Computed values

Calculations on PtSe2O6F2 in P-3 (lattice fixed to that of PtS2O6F2) with rev-vdW-DF2 yield a calculated electronic band gap of 0.00 eV. With r2SCAN0, we obtain for In3Ga3PAs5 in R3 (+1% uniaxial strain along [0001]) a calculated electronic band gap of 1.36 eV. With HSE06, we obtain for Ir4As4Te3Se in R3 an a-axis lattice constant of 8.620 Å, a unit cell dimension c of 10.66 Å, a mass density of 11.11 g/cm³ and an average nearest-neighbor distance of 2.507 Å. Calculations on BiTiO3 in P63/mmc with PBEsol yield a DOS within ~0.2 eV of E_F of 0.588 states/eV per atom. With PBEsol, we obtain for LaIrNbO6 in P-31c a net magnetization of 0.11 μ_B/atom. With PET-OMat-S (machine-learned potential), we obtain for In7NSb6 in R3m an E_f of 0.06 eV/atom. Calculations on Co3Pt2PdNi2 in Pmmm (-1.2% uniaxial strain along [001]) with LDA yield a DOS within ~0.2 eV of E_F of 1.251 states/eV per atom, a spin polarization around the Fermi energy of -69.03 % and a maximum local spin moment of 1.898 μB. Calculations on ZnY2GeN4 in I-42m with rVV10 yield an average volume per atom of 15.4 Å3/atom. Calculations on CaZnGe in P63/mmc with r2SCAN yield an a-axis lattice constant of 4.258 Å, a unit cell dimension c of 8.260 Å, a mass density of 4.561 g/cm³ and an average nearest-neighbor distance of 2.709 Å. With PET-MAD-S 1.6 (machine-learned potential), we obtain for CdSn4S5 in I4/mmm a softest optical mode frequency at q = 0 (negative if unstable) of -112.4 cm⁻¹. With r2SCAN+rVV10, we obtain for CaRuPb2O6 in R-3 (ordering with R-3 symmetry, 57% of pairs unlike) a DOS within ~0.4 eV of E_F of 0.218 states/eV per atom, a spin polarization around the Fermi energy of 77.66 % and a maximum local spin moment of 1.340 μB. With r2SCAN, we obtain for NiAg7 in Fm-3m an E_f of 0.12 eV/atom. With PBEsol, we obtain for LaCrC2 in Amm2 (under an applied pressure of 8 GPa) an average volume per atom of 13.4 Å3/atom. Calculations on Nb2MoNi in Fm-3m with HSE06 (remark: doubtful: the cells may be in different spin or electronic states, so their differences needn't come from the stated change) yield a single-crystal elastic constant C44 of 74.06 GPa. Calculations on Ba2CaMnO6 in Fm-3m with r2SCAN yield a DOS within ~0.2 eV of E_F of 0.890 states/eV per atom, a spin polarization around the Fermi energy of 99.08 % and a maximum local spin moment of 2.238 μB. With SOGGA, we obtain for zirconium monogermanide in P63/mmc (starting from the wurtzite structure) (remark: doubtful) a ⟨v_F⟩ of 4.545 10⁵ m/s.